Simulation summary

Crystal  Case  Method  Remark  Fluorine–silicon bond length [Å]  Vertical offset Δz from the highest non-H atom of the pre-adsorption surface [Å]
bare Si(100), with buckled dimers (p(2×2))  F atom (in F3Si; bonded to Si; one of 3 alike) of reacted SiF4 (split into F3Si (on Si) and F (on Si)), coverage 0.85 per nm²  r2SCAN+rVV10  other products may be lower  1.58  2.6